r2SCAN+U predicts that orthorhombic Ca<sub>2</sub>MoO<sub>4</sub> in Pbca (300 K) has a median MFP of heat-carrying phonons of 29 nm, a thermal-conductivity-weighted median phonon group velocity of 3.3 km/s and a median relaxation time τ of the heat carriers of 7.6 ps. r2SCAN gives tetragonal Cr<sub>2</sub>Al in I4/mmm (300 K) a median MFP of heat-carrying phonons of 59 nm, a thermal-conductivity-weighted median phonon group velocity of 3.6 km/s and a median relaxation time τ of the heat carriers of 18 ps. r2SCAN+U gives Ba3MnSb2O6 in P-3m1 (at 300 K) a median MFP of heat-carrying phonons of 21 nm, a thermal-conductivity-weighted median phonon group velocity of 2.4 km/s and a median relaxation time τ of the heat carriers of 8.3 ps. r2SCAN gives Ga4Al2O9 in P-3c1 (at 600 K) a median MFP of heat-carrying phonons of 31 nm, a thermal-conductivity-weighted median phonon group velocity of 4.5 km/s and a median relaxation time τ of the heat carriers of 6.8 ps. r2SCAN+rVV10 gives tetragonal ordered Mg<sub>0.5</sub>Hg<sub>0.5</sub>Se in P-4m2 (300 K) a median MFP of heat-carrying phonons of 6.8 nm, a thermal-conductivity-weighted median phonon group velocity of 1.9 km/s and a median relaxation time τ of the heat carriers of 3.3 ps. r2SCAN gives tetragonal ZnIrSbO<sub>6</sub> in P4<sub>2</sub>nm (300 K) a median MFP of heat-carrying phonons of 75 nm, a thermal-conductivity-weighted median phonon group velocity of 3.3 km/s and a median relaxation time τ of the heat carriers of 18 ps. r2SCAN+rVV10 predicts that monoclinic IrS<sub>4</sub> in P2<sub>1</sub>/c (300 K) has a median MFP of heat-carrying phonons of 120 nm, a thermal-conductivity-weighted median phonon group velocity of 2.9 km/s and a median relaxation time τ of the heat carriers of 38 ps. r2SCAN predicts that Ti3P-type Nb<sub>3</sub>Si (300 K) has a median MFP of heat-carrying phonons of 63 nm, a thermal-conductivity-weighted median phonon group velocity of 3.0 km/s and a median relaxation time τ of the heat carriers of 22 ps.